Calculated properties

We ran DFT (PBEsol) on the La6PS5(010) surface (space group No. 12) (thickness t = 6.2 Å) (remark: doubtful) and found that its density of states within about 0.2 eV of the Fermi level is 0.382 states/eV per atom.
We ran DFT (r2SCAN) on Ca3La4 (space group No. 139) and found that its density of states within about 0.2 eV of the Fermi level is 1.225 states/eV per atom.
When the BaPd2Ga(11-20) surface (space group No. 166) (thickness t = 4.4 Å) is calculated with DFT (r2SCAN) (remark: doubtful), the density of states within about 0.2 eV of the Fermi level is 0.640 states/eV per atom.
We ran hybrid DFT (HSE06) on WMoCrC3 (space group No. 156) and found that its density of states within about 0.2 eV of the Fermi level is 0.157 states/eV per atom.
We ran DFT (r2SCAN) on the CaCu2GaGe(010) surface (space group No. 44) (thickness t = 12.2 Å) and found that its density of states within about 0.2 eV of the Fermi level is 0.459 states/eV per atom.
We ran r²SCAN+SOC on the (110) surface of La5AgIn4 (space group P4/mmm) (10.4 Å film) and found that its density of states within about 0.2 eV of the Fermi level is 0.859 states/eV per atom.
When the Ba4Ag2N(010) surface (space group No. 11) (thickness t = 7.7 Å) is calculated with hybrid DFT (HSE06) (remark: doubtful: the cells may differ in a second way, such as a distortion that only some of them made, so their differences needn't come from the stated change), the density of states within about 0.2 eV of the Fermi level is 0.615 states/eV per atom.
When the rock-salt ThN(001) surface (thickness t = 12.8 Å) is calculated with hybrid DFT (HSE06), the density of states within about 0.2 eV of the Fermi level is 0.369 states/eV per atom.
We ran DFT (PBEsol) on the Fe2Co5Ge(100) surface (space group No. 55) (thickness t = 12.2 Å) and found that its density of states within about 0.2 eV of the Fermi level is 0.897 states/eV per atom, its spin polarisation near the Fermi level is -31.37 % and its largest spin moment on one atom is 2.923 μB.
We ran HISS on the Pt5Cu2Ga(100) surface (space group No. 55) (thickness t = 10.7 Å) and found that its density of states within about 0.2 eV of the Fermi level is 0.430 states/eV per atom.
We ran hybrid DFT (HSE06) on the Ti2CSb(11-20) surface (space group No. 166) (thickness t = 4.8 Å) and found that its density of states within about 0.2 eV of the Fermi level is 0.508 states/eV per atom.
We ran optB86b-vdW on the RuRh2(11-20) surface (space group No. 164) (thickness t = 4.0 Å) and found that its density of states within about 0.2 eV of the Fermi level is 1.612 states/eV per atom.
We ran DFT (PBEsol) on the GdCuCd(10-10) surface (space group No. 189) (thickness t = 19.2 Å) and found that its density of states within about 0.2 eV of the Fermi level is 1.169 states/eV per atom, its spin polarisation near the Fermi level is -21.04 % and its largest spin moment on one atom is 7.084 μB.
When the Mn3Rh(111) surface (space group No. 221) (thickness t = 10.3 Å) is calculated with DFT (PBEsol) (remark: doubtful), the density of states within about 0.2 eV of the Fermi level is 1.067 states/eV per atom, the spin polarisation near the Fermi level is -2.55 % and the largest spin moment on one atom is 1.825 μB.
We ran MS-PBEl on the (001) surface of Hf8Al (space group I4/mmm) (8.5 Å film) and found that its density of states within about 0.2 eV of the Fermi level is 1.188 states/eV per atom.
When the Co3Cu4(100) surface (space group No. 107) (thickness t = 6.2 Å) is calculated with r²SCAN+rVV10, the density of states within about 0.2 eV of the Fermi level is 0.592 states/eV per atom, the spin polarisation near the Fermi level is -50.88 % and the largest spin moment on one atom is 2.084 μB.